cubic Ge5SiN8 in F-43m, No. 216, neutral N vacancy defect (next to 3 Ge and 1 Si), 28 atoms per supercell, pure elements as reference | PBE+D3(BJ) (remark: doubtful: it includes the strain energy of another functional's geometry) | formation energy: 3.5 eV
rock-salt lithium fluoride, neutral Li vacancy defect, Li-rich environment, 54 atoms per supercell | DFT-PBEsol | formation energy: 6.8 eV
trigonal TiMoS2Te2 in P3m1, No. 156, neutral Ti on the Mo site, 24 atoms per supercell, pure elements as reference | DFT (LDA) (remark: doubtful: it includes the strain energy of another functional's geometry) | formation energy: -1.2 eV
cubic SnPb3Te4 in Pm-3m, No. 221, neutral Pb on the Sn site, 32 atoms per supercell, pure elements as reference | DFT-PBE (remark: doubtful: it includes the strain energy of another functional's geometry) | formation energy: -0.2 eV
Zr2Co2PSb in R3m, neutral Co vacancy (next to 1 P, 3 Sb and 4 Zr), 24-atom cell, from the pure elements | DFT-PBE | formation energy: 1.5 eV
germanium carbide (GeC), neutral C on the Ge site in a sheet, Ge-rich environment, 32 atoms per supercell | RPBE+D3 | formation energy: -1.1 eV
ilmenite-type cadmium metastannate, neutral native O interstitial, 40 atoms per supercell, pure elements as reference | DFT (LDA) | formation energy: 1.5 eV
trigonal Ga5AlAs6 in P3m1, No. 156, neutral Al vacancy defect, 48 atoms per supercell, pure elements as reference | PET-OMat-S+D3(BJ) (machine-learned potential) | formation energy: 3.3 eV
trigonal Ga4Se3S in P3m1, No. 156, neutral S on the Se site (site 2 of 3), 32-atom supercell at +2% equibiaxial strain parallel to (0001), pure elements as reservoirs | RPBE+D3 (remark: doubtful: it includes the strain energy of another functional's geometry) | formation energy: -0.2 eV
TiTaNbC3 in P3m1, neutral Ta vacancy, 24-atom cell, from the pure elements | PET-OMat-S (machine-learned potential) | formation energy: 5.2 eV
ScGa2AlO6 in R3, neutral Ga vacancy (site 1 of 2), 40-atom cell, from the pure elements | MACE-MPA-0 (machine-learned potential) | formation energy: 8.7 eV
galena (lead(II) sulfide) in Fm-3m, No. 225, neutral interstitial Li, Pb-rich environment, 32 atoms per supercell | DFT-r2SCAN | formation energy: -0.3 eV